Q: What does DFT (r2SCAN) give for hexagonal CuRhO₂ in #194 (at 300 K)?
A: The lattice thermal conductivity (a) is 85 W/(m K), the lattice thermal conductivity (b) is 85 W/(m K) and the lattice thermal conductivity (c) is 91 W/(m K).

Task: estimate the r²SCAN+U result for monoclinic ZnNiAlO₄ in #15 (at 300 K).
Answer: lattice thermal conductivity (a) 28 W/(m K), lattice thermal conductivity (b) 25 W/(m K) and lattice thermal conductivity (c) 26 W/(m K)

Q: What does DFT (r2SCAN) give for cubic MgCr₅Se₈ in #216 (at 300 K) (remark: metallic, and in good metals electrons carry most of the heat; the lattice part leaves out scattering by electrons, so may be too high)?
A: The lattice thermal conductivity is 3.9 W/(m K), the isotopically pure lattice thermal conductivity is 3.9 W/(m K), the lattice thermal conductivity in 100 nm grains is 2.5 W/(m K), the lattice thermal diffusivity is 2.2 mm²/s, the isochoric heat capacity is 1.79 MJ/(m³ K) and the heat capacity weighted anharmonic linewidth percent of frequency is 1.1.

Q: What does DFT (r2SCAN) give for CuMnCrS4 in Imma (at 300 K) (remark: metallic, and in good metals electrons carry most of the heat; the lattice part leaves out scattering by electrons, so may be too high)?
A: The lattice thermal conductivity (a) is 14 W/(m K), the lattice thermal conductivity (b) is 15 W/(m K) and the lattice thermal conductivity (c) is 16 W/(m K).

Task: estimate the r²SCAN+rVV10 result for SrCaMgSbAs in Cmc21 (at 300 K).
Answer: lattice thermal conductivity (a) 3.8 W/(m K), lattice thermal conductivity (b) 2.2 W/(m K) and lattice thermal conductivity (c) 2.4 W/(m K)

Q: What does DFT (r2SCAN) give for orthorhombic AlAsTe in #29 (at 300 K)?
A: The lattice thermal conductivity is 5.4 W/(m K), the isotopically pure lattice thermal conductivity is 5.5 W/(m K), the lattice thermal conductivity in 100 nm grains is 3.6 W/(m K), the lattice thermal diffusivity is 3.2 mm²/s, the isochoric heat capacity is 1.67 MJ/(m³ K) and the heat capacity weighted anharmonic linewidth percent of frequency is 1.3.

Task: estimate the DFT (r2SCAN) result for orthorhombic BaSrSn in #62 (at 300 K).
Answer: lattice thermal conductivity 1.0 W/(m K), isotopically pure lattice thermal conductivity 1.1 W/(m K), lattice thermal conductivity in 100 nm grains 0.83 W/(m K), lattice thermal diffusivity 1.1 mm²/s, isochoric heat capacity 0.98 MJ/(m³ K) and heat capacity weighted anharmonic linewidth percent of frequency 1.8

Task: estimate the r²SCAN+U result for orthorhombic MnTi₂SbO₈ in #65 (at 600 K).
Answer: lattice thermal conductivity 5.1 W/(m K), isotopically pure lattice thermal conductivity 5.1 W/(m K), lattice thermal conductivity in 100 nm grains 4.4 W/(m K), lattice thermal diffusivity 1.5 mm²/s, isochoric heat capacity 3.50 MJ/(m³ K) and heat capacity weighted anharmonic linewidth percent of frequency 6.1